the reaction H2* + O* → OH* + H* on Ru(10-15) precovered with 8.9 O per nm², 1.35 nm² cell
functional: RPBE//rev-vdW-DF2
remark: not checked against measurements; the layer rearranges into a higher form than its reference, and a lower one may exist; the search may have missed a lower arrangement of the layer
ΔE_rxn (species adsorbed separately): -1.01 eV

reaction Mo((CH3)3CN)2Cl* → Mo((CH3)3CN)2* + Cl* on Mo(110)
functional: rev-vdW-DF2
remark: this method puts whole depositions too far uphill; a ligand is bound by another atom than usual
ΔE_rxn (species adsorbed separately): -1.04 eV

elementary step CH2CCHCH* + * → CHCHCCH* + H* on Rh(111)
functional: optB88-vdW//rev-vdW-DF2
remark: not checked against measurements
ΔE_rxn (species adsorbed separately): 0.01 eV

amorphous SiO2 with 4.1 OH per nm², reaction O-[C3H9Si]* + MoCp2H2 → O-MoH(C5H5)2* + [C3H9Si]H (MoCp2H2 = bis(cyclopentadienyl)dihydridomolybdenum) at a full inhibitor layer of (dimethylamino)trimethylsilane (bound by SiMe3(NMe2) + H* → SiC3H9* + C2H7N; 2.8 per nm²), less one molecule per cell,, 1.45 nm² cell
functional: ωB97M-V//r2SCAN+rVV10
remark: not checked against measurements; one patch of a glass that a learned potential made; the slab has a lower form
reaction energy to the adsorbed products, relative to the separated reactants: 0.67 eV
ΔE_rxn (separated reactants → separated products): 1.39 eV